Calculated properties

SiH3(NMe2) adsorbed on α-cristobalite SiO2(101) with 4.9 single silanols per nm² (adsorbed without dissociation, 0.61/nm²) was studied in r2SCAN+rVV10, where its deformation energy of the surface equals 0.15 eV, its deformation energy of the adsorbate equals 0.04 eV, its interaction energy of the deformed adsorbate and surface equals -0.91 eV and its nonlocal dispersion term of the adsorption energy equals -0.25 eV. A Ga atom (bonded to 4 O; 3.76 Å from the defect) at an O vacancy holding one H (charge +1; as H on metal; the missing O was bonded to 2 In, 1 Ga and 1 Zn; nearest metals In at 2.1 Å, Zn at 2.2 Å, Ga at 2.2 Å, In at 2.8 Å and Ga at 3.3 Å) in amorphous InGaZnO4 cooled from the melt at 3 K/ps was studied in HSE06 on r2SCAN geometries (remark: such values missed their lab check; a learned potential made the glass; includes a lasting rearrangement of the glass), where its quadrupole coupling C_Q of ⁷¹Ga equals -15.9 MHz. Within hybrid DFT (HSE06), Tc incorporated on the Hf sublattice in monoclinic hafnium oxide (space group P2$_1$/c, monoclinic) (net spin 2 μB at charge -1 and 1 μB at charge -2) (remark: such values missed their lab check) is found to have a relaxation energy (charge -1, from the geometry of charge -2) of 0.88 eV, a Huang Rhys factor (charge -1, from the geometry of charge -2) of 18, an effective phonon energy (charge -1, along the -1/-2 configuration coordinate) of 41 meV, a relaxation energy (charge -2, from the geometry of charge -1) of 0.81 eV, a Huang Rhys factor (charge -2, from the geometry of charge -1) of 17 and an effective phonon energy (charge -2, along the -1/-2 configuration coordinate) of 38 meV.